Computed values

[HSE06 hybrid DFT] ZrIrSi (space group Pnma) (remark: doubtful: it includes the strain energy of another functional's geometry): total energy with respect to the P-62m structure = -30.35 meV/atom
[r2SCAN+rVV10] ScMnGe (space group P4/nmm) (remark: doubtful: it includes the strain energy of another functional's geometry): total energy with respect to the P-62m structure = 11.61 meV/atom
[WC] half-Heusler ScAuSn (remark: doubtful: it includes the strain energy of another functional's geometry): total energy with respect to the P-62m structure = -133.7 meV/atom
[r2SCAN+SOC] HfRuGe (space group Pnma) (remark: doubtful: it includes the strain energy of another functional's geometry): total energy with respect to the P-62m structure = 42.50 meV/atom
[LAK] AgZn5 (space group P4/mmm) (remark: doubtful: it includes the strain energy of another functional's geometry): total energy with respect to the P-62m structure = 38.80 meV/atom
[r2SCAN meta-GGA] GdRhGa (space group C2/m) (remark: doubtful: it includes the strain energy of another functional's geometry): total energy with respect to the P-62m structure = 67.16 meV/atom